DFT results

According to r²SCAN+rVV10, La4BiTeS2 in Imma has a resistivity times mean free path along worst axis of 38.8 ×10⁻¹⁶ Ω m².
At the r²SCAN+rVV10 level, Ba₂SrMgO in P4/mmm, #123 shows a resistivity times mean free path along worst axis of 64.8 ×10⁻¹⁶ Ω m².
According to r²SCAN, Y₅RhIn₄ in P4/mmm, #123 has a resistivity times mean free path along worst axis of 54.1 ×10⁻¹⁶ Ω m² and a spin polarisation of current of -5 %.
At the r²SCAN level, CaPd₂Ge₂ in I4/mmm, #139 shows a resistivity times mean free path along worst axis of 11.5 ×10⁻¹⁶ Ω m².
At the r²SCAN level, NbRhAs₂ in Pnma, #62 shows a resistivity times mean free path along worst axis of 29.0 ×10⁻¹⁶ Ω m².
According to r²SCAN, Ca₃Cu₂Ga₃ in Cmcm, #63 has a resistivity times mean free path along worst axis of 31.0 ×10⁻¹⁶ Ω m².
According to r²SCAN, CaLaNiAu in Amm2, #38 has a resistivity times mean free path along worst axis of 22.6 ×10⁻¹⁶ Ω m².
At the r²SCAN level, CuInTiSe₂S in Cmcm, #63 shows a resistivity times mean free path along worst axis of 548 ×10⁻¹⁶ Ω m².
According to r²SCAN, Sc₄Sb₂PSe in P2/m, #10 has a resistivity times mean free path along worst axis of 25.7 ×10⁻¹⁶ Ω m².
According to r²SCAN, La2Rh5As2 in P4/mmm has a resistivity times mean free path along worst axis of 31.6 ×10⁻¹⁶ Ω m².
According to r²SCAN, Cu2Ag5Au4 in P2/m has a resistivity times mean free path along worst axis of 15.5 ×10⁻¹⁶ Ω m².
At the r²SCAN level, Ba₂MgAg₆In in C2/m, #12 shows a resistivity times mean free path along worst axis of 36.2 ×10⁻¹⁶ Ω m².
At the r²SCAN level, Ti2MoPt in P4/mmm shows a resistivity times mean free path along worst axis of 14.5 ×10⁻¹⁶ Ω m².
According to r²SCAN, TbAgPb in P63mc has a resistivity times mean free path along worst axis of 136 ×10⁻¹⁶ Ω m².
At the r²SCAN level, SrMgCu₂Zn₂ in P-3m1, #164 shows a resistivity times mean free path along worst axis of 27.9 ×10⁻¹⁶ Ω m².
At the r²SCAN level, HfNiIr in P63/mmc shows a resistivity times mean free path along worst axis of 13.8 ×10⁻¹⁶ Ω m².
At the r²SCAN level, Rh₄AlSi₃ in R3, #146 shows a resistivity times mean free path along worst axis of 16.0 ×10⁻¹⁶ Ω m².
According to r²SCAN, Y₂CuAl₈ in P4/mmm, #123 has a resistivity times mean free path along worst axis of 26.5 ×10⁻¹⁶ Ω m².
According to r²SCAN, CuAl in Pmmn, #59 has a resistivity times mean free path along worst axis of 19.5 ×10⁻¹⁶ Ω m².
At the r²SCAN level, YScPd₄Sn₂ in R-3m, #166 shows a resistivity times mean free path along worst axis of 17.8 ×10⁻¹⁶ Ω m².
According to r²SCAN, SrRhSi₂ in R-3m, #166 has a resistivity times mean free path along worst axis of 26.8 ×10⁻¹⁶ Ω m².
At the r²SCAN level, Ti₂C in Pbcn, #60 shows a resistivity times mean free path along worst axis of 25.6 ×10⁻¹⁶ Ω m².
According to r²SCAN, Sc₂Hf₃TaN₆ in C2/m, #12 has a resistivity times mean free path along worst axis of 16.5 ×10⁻¹⁶ Ω m².
According to r²SCAN, La5In3O in I4/mcm has a resistivity times mean free path along worst axis of 79.2 ×10⁻¹⁶ Ω m².